## adsorbed SiH$_{2}$CH$_{3}$ on the Si-terminated (111) surface of C54-phase TiSi$_{2}$ at a C$_{6}$H$_{6}$ precoverage of 1.7 nm⁻², 1.82 nm² cell
RPBE//rev-vdW-DF2 results
remark: the same calculation in rev-vdW-DF2 missed its lab check on clean surfaces; the clean surface's cell may differ in width
change in adsorption energy from the clean surface (positive if weaker): 0.04 eV

## Al adatom on Mo(110) precovered with 14.3 Al atoms per nm², 1.75 nm² cell
rev-vdW-DF2 results
remark: this method missed its lab check on clean surfaces; the clean surface's cell may differ in width
change in adsorption energy from the clean surface (positive if weaker): 0.51 eV

## CH2OH adsorbed on Rh(211) precovered with 1.7 hfac per nm², 1.78 nm² cell, hfac: hexafluoroacetylacetonate
optB88-vdW//rev-vdW-DF2 results
remark: the same calculation in rev-vdW-DF2 missed its lab check on clean surfaces; the layer has a lower arrangement that the search missed; the search may have missed a lower arrangement of the layer; the clean surface's cell may differ in width
change in adsorption energy from the clean surface (positive if weaker): -0.19 eV

## NH$_{3}$ on Cp-precovered Ir(111) (1.9 Cp/nm²), 1.61 nm² cell
optB88-vdW//rev-vdW-DF2 results
remark: the same calculation in rev-vdW-DF2 missed its lab check on clean surfaces; the layer has a lower arrangement that the search missed; the clean surface's cell may differ in width
change in adsorption energy from the clean surface (positive if weaker): 0.33 eV

## atomic I adsorbed on Ru(0001) precovered with 1.3 dmbd per nm², 1.59 nm² cell, dmbd: 2,3-dimethylbutadiene
r2SCAN+rVV10//rev-vdW-DF2 results
remark: the same calculation in rev-vdW-DF2 missed its lab check on clean surfaces; the clean surface's cell may differ in width
change in adsorption energy from the clean surface (positive if weaker): 0.11 eV

## CoH(PF$_{3}$)$_{4}$ adsorbed on Co-precovered (6.1 nm⁻²) Si-terminated CoSi$_{2}$(111), 1.49 nm² cell
optB88-vdW//rev-vdW-DF2 results
remark: the same calculation in rev-vdW-DF2 missed its lab check on clean surfaces; an adsorbed state may be short-lived; it binds differently on the clean surface
change in adsorption energy from the clean surface (positive if weaker): -0.49 eV

## AlI3 adsorbed on Al/Sc-terminated Al3Sc(111) precovered with 8.6 Cl per nm², 1.16 nm² cell
RPBE//rev-vdW-DF2 results
remark: the same calculation in rev-vdW-DF2 missed its lab check on clean surfaces; it binds differently on the clean surface
change in adsorption energy from the clean surface (positive if weaker): 1.92 eV

## SiH3SiHSiH3 adsorbed on Si-terminated IrSi(011) (axes b < a < c) precovered with 4.4 PF3 per nm², 1.57 nm² cell
optB88-vdW//rev-vdW-DF2 results
remark: the same calculation in rev-vdW-DF2 missed its lab check on clean surfaces; an adsorbate has partly split; an adsorbed state may be short-lived
change in adsorption energy from the clean surface (positive if weaker): 1.35 eV